First-principles data

We ran learned potential, on a structure that it relaxed and DFT didn't on the B3 zinc oxide(110) surface and found that its MLIP adsorption energy of OH (MLIP-relaxed structure) is 1.75 eV. We ran learned potential, on a structure that it relaxed and DFT didn't on the Hf₃Te₂(001) surface in I4/mmm, no. 139 and found that its MLIP adsorption energy of OH (MLIP-relaxed structure) is 0.69 eV.